First-principles data

interstitial oxygen near the interface between amorphous SiO2 and the underlying amorphous InGaZnO4, in a-InGaZnO4, 5.7 Å from interface 1, bonded to 1 In, 1 O and 1 Zn for q = +2, to 2 Ga, 1 In and 1 Zn for q = -2; TASK (remark: one site in one model; the glass itself may hold the carrier; the defect moves or rebonds away from this site; not converged with the cell's size; an unsure charge correction; its depth differs with its charge; the same calculation in HSE06 missed its lab check); ε(+2/0) − E_VBM, a-InGaZnO4: 0.25 eV
O vacancy with added NH near the a-Al2O3/a-InGaZnO4 interface, 0.6 angstroms inside the Al2O3 (amorphous) from interface 1; HSE06 (remark: one site in one model; the passivant doesn't stay bonded at the defect; its depth differs with its charge; this method missed its lab check); ε(+1/0) − E_VBM, a-InGaZnO4: 1.25 eV